Simulation summary

Task: estimate the vdW-DF-C09 result for Pt4AsN7 in R3, rhombohedral (remark: doubtful: it includes the strain energy of another functional's geometry).
Answer: formation energy 0.16 eV per atom

Q: What does HSE06 give for LiMgLa2Co2Si4 in C222, orthorhombic (remark: doubtful)?
A: The density of states within about 0.2 eV of the Fermi level is 0.230 states/eV per atom and the spin polarisation near the Fermi level is -5.41 %.